1. Ni3(AsO4)2 (Cmce), (131) surface: r2SCAN+U+rVV10 IP 6.9 eV
2. wurtzite-derived Zn2SbN3 (Cmc21), (100) surface: r2SCAN+rVV10 IP 5.8 eV
3. ilmenite-type LiNbO3 (R-3), (0001) surface: r2SCAN meta-GGA IP 7.0 eV
4. GeSeS (001) surface (P21/c): r2SCAN meta-GGA IP 6.3 eV
5. LiSnSbSe3 (P21/c), (001) surface: r2SCAN+rVV10 IP 4.8 eV
6. SnGeO4 (I41md), (100) surface: r2SCAN meta-GGA IP 7.7 eV
7. Zn4Te3Se (I-42m), (102) surface: r2SCAN+rVV10 IP 5.5 eV
8. In2O2(TeO3) (P21/c), (100) surface plane: r2SCAN meta-GGA IP 5.8 eV
9. defect chalcopyrite CdGa2S4 (I-4), (100) surface: r2SCAN+rVV10 IP 6.6 eV
10. La3VO6 (Cmc21), (110) surface: r2SCAN+U IP 2.4 eV
11. Pb2Bi2Te5 (0001) surface (P-3m1): vdW-DF3-opt2 IP 5.6 eV
12. Cu2ZnSiTe2S2 (100) surface (C2): r2SCAN meta-GGA IP 4.7 eV
13. InAl2N3 (Cmc21), (130) surface: r2SCAN meta-GGA IP 5.4 eV
14. MnZrO3 (11-20) surface (R3c): r2SCAN meta-GGA IP 5.0 eV
15. Ba4BiS2 (Cmcm), (130) surface: r2SCAN+rVV10 IP 2.5 eV
16. wurtzite-derived BeSiN2 (100) surface: r2SCAN meta-GGA IP 5.9 eV
17. AgZn2AlSe4 (102) surface (I-42m): r2SCAN meta-GGA IP 5.9 eV
18. BiIn2GaS6 (20-1) surface (P21/m): r2SCAN+rVV10 IP 5.8 eV
19. SrNb2O4 (010) surface (Pbcm): r2SCAN meta-GGA IP 2.4 eV
20. AgInMo2O8 (010) surface (P2/c): r2SCAN meta-GGA IP 7.7 eV
21. MgNiMn3O8 (R-3m), (0001) surface: r2SCAN+U IP 6.0 eV
22. AgVN2 (101) surface (I-42d): r2SCAN meta-GGA IP 5.4 eV
23. Mg2HgSe3 (110) surface (Cmc21): r2SCAN meta-GGA IP 6.3 eV
24. wurtzite-kesterite Ag2ZnSiS4 (010) surface: r2SCAN meta-GGA IP 6.1 eV